trigonal Mg2Y3Zn [P-3m1]; WC; calculated energy band gap 0.00 eV
tetragonal Ti4NiPt [P4/nmm], superlattice period 2 + 2; r2SCAN meta-GGA; formation energy from the elements -0.52 eV/atom
CsRbCd2Sb2 [P4mm]; r2SCAN meta-GGA; calculated energy band gap 0.00 eV
orthorhombic Ru2Ge [Pnma]; DFT (PBEsol); formation energy from the elements -0.12 eV/atom
TiWMoCo [Imm2]; MACE-MPA-0 (machine-learned potential); formation energy from the elements 0.00 eV/atom
rhombohedral Ru2Pt3 [R-3m]; SevenNet-0 (machine-learned potential); mean atomic volume 15.1 Å^3/atom
tetragonal UPS [P4/nmm]; r2SCAN meta-GGA; formation energy from the elements -1.49 eV/atom
TiRu2 [Cmmm]; DFT (PBEsol); DOS near E_F (about ±0.4 eV) 1.145 states/eV per atom; Voigt–Reuss–Hill shear modulus 71.83 GPa; Young's modulus (Voigt–Reuss–Hill average) 196.3 GPa; maximum zone-centre vibrational frequency of the computational cell 247.2 cm^-1; ν_VRH 0.367; v_L (polycrystal) 5.885 km s⁻¹
trigonal FrKAgAuTe2 [P-3m1], superlattice period 2 + 2; PET-MAD-S 1.6 (machine-learned potential); mean atomic volume 35.1 Å^3/atom
cubic MoCo4Pt [F-43m]; DFT (PBEsol); magnetic moment per atom 0.48 μB per atom
monoclinic MgMnMo2O8 [P2], superlattice period 1 + 1; DFT (PBEsol); formation energy from the elements -2.16 eV/atom
Ge2Po2TeS [Pm], 1 + 1 superlattice; DFT-LDA; DOS near E_F (about ±0.4 eV) 0.324 states/eV per atom